RPBE-D3//r2SCAN+rVV10 run on Hf(OtBu)4 adsorbed on hydroxylated anatase TiO2(001), with 4.7 terminal OH per nm², adsorbed without dissociation, 0.39/nm² (remark: not checked against measurements; the real surface's reconstruction is left out; at best metastable, as a reacted form is lower in r2SCAN+rVV10) finished: adsorption energy (negative if bound) = -1.44 eV